{"compound": "rock-salt TiN", "space_group": "Fm-3m", "system": "(100) surface", "method": "LDA", "work function φ [eV]": 3.2, "expt.": "TiN (Fm-3m): work function = 4.5 eV (approximate value)"}
{"compound": "copper metavanadate (CuV2O6)", "space_group": "P-1, #2", "method": "r²SCAN", "volume per atom [Å³ per atom]": 12}